DFT results

Crystal; Space group; System; observed; Theory; Result
PaTa2B3O12; C2/c; temperature: 300; -; r2SCAN meta-GGA; lattice thermal conductivity along the c axis at 300 K (BTE, r2SCAN) 15.14 W m-1 K-1
FeCo3Ni4; Amm2; -; -; r2SCAN meta-GGA; "shear modulus G 104 GPa; Young's modulus of elasticity 270 GPa"
orthorhombic AgDyBaTe3; #63; temperature: 300; -; Boltzmann equation in PET-OMat, on a structure that the potential relaxed and DFT didn't; "MLIP-BTE fraction of phonon thermal conductivity arising from intermode tunneling at 300 K 13.00 %; four-phonon scattering fraction for heat-carrying phonons at 300 K (BTE, MLIP) 15.0 %; κ-weighted median phonon MFP (MLIP, BTE, 300 K) 11.2 nm; lattice thermal conductivity κ_a at 300 K (Boltzmann transport, ML potential) 1.21 W m-1 K-1; BTE-calculated LTC along the b axis at 300 K using a machine-learning force field (MLFF) 0.56 W m-1 K-1; lattice thermal conductivity κ_L in the c direction at 300 K from the phonon BTE with a machine learning interatomic potential 0.75 W m-1 K-1"
rhombohedral MoB2; #166; -; MoB2 (AlB2 type, P6/mmm): density = 7.78 g/cm³ (X-ray density); DFT (PBEsol); "theoretical density 7.32 g/cm3; signed distance to the hull of all other phases (positive above) 50 meV per atom; total density of states (TDOS) at E_F 0.28 per eV per atom"
tetragonal SnCs2I2Cl4; #139; -; -; HSEsol; net magnetization 0.00 μ_B/atom
tetragonal ZrPd2S4; #88; -; -; r2SCAN meta-GGA; net magnetization 0.00 μ_B/atom
monoclinic ordered Cd0.375Zn0.625Br2; #5; -; -; r2SCAN meta-GGA; calculated minimum direct energy gap 3.53 eV
orthorhombic HfCs2O3; #63; -; -; r2SCAN meta-GGA; "shear modulus G 21 GPa; Young's modulus of elasticity 55 GPa"
GaSeCl; P3m1; -; -; HSE06+D3; average volume per atom 25.3 Å^3/atom
Ca2TeIBr; R3m; -; -; r²SCAN+rVV10; "shear modulus G 12 GPa; Young's modulus of elasticity 29 GPa"
monoclinic TaCaBaN3; #14; -; -; r2SCAN meta-GGA; "theoretical density 6.18 g/cm3; signed distance to the hull of all other phases (positive above) 18 meV per atom; cohesive energy per atom 5.79 eV per atom"
zircon-type VYO4; -; -; -; r2SCAN meta-GGA; "lowest optical phonon frequency 93 1/cm; width of the negative-permittivity region between 770 and 1250 cm⁻¹ 119 1/cm"